Computed values

When the reaction Hf(NH3)Br* → HfBr* + NH3* on Hf/N-terminated HfN(100) is calculated with rev-vdW-DF2, the TS Hf···N distance (bond cleavage) is 3.71 angstrom, the modulus of the imaginary harmonic frequency of the transition structure on a rigid slab is 193 cm-1, the transition-state net Bader charge of the adsorbate is -0.21 e and the zero-point energy correction to the forward activation energy is -0.04 eV.